First-principles data

At the r²SCAN level, In on Si's site near the interface of SiO2 on Si(001) (3.6 Å into the Si from interface 1) (remark: one site in one model; shallow levels aren't counted) shows a stable charge with the Fermi level at the VBM of Si of 0.00 e and a stable charge with the Fermi level at the CBM of Si of -1 e.
According to HSE, Si DB with Si_2O backbonding near the interface of HfO2/SiO2/Si(001) (0.5 Å into the Si from interface 4, the lower (001) face of Si against SiO2) (remark: one site in one model; shallow levels aren't counted) has a stable charge with the Fermi level at the VBM of Si of 1 e and a stable charge with the Fermi level at the CBM of Si of -1 e.
According to r²SCAN, interstitial hydrogen near the interface between Si3N4 and Si(001) (0.3 Å into the Si from interface 2, bonded to 1 N at charge +1, bonded to 1 Si at charge -1) (remark: one site in one model; shallow levels aren't counted) has a stable charge with the Fermi level at the VBM of Si of 1 e and a stable charge with the Fermi level at the CBM of Si of -1 e.
At the HISS level, interstitial hydrogen near the interface between Si4O5N2 and Si(001) (0.4 Å into the Si from interface 2, bonded to 1 Si at charge +1, bonded to 1 Si at charge -1) (remark: one site in one model; shallow levels aren't counted) shows a stable charge with the Fermi level at the VBM of Si of 1 e and a stable charge with the Fermi level at the CBM of Si of -1 e.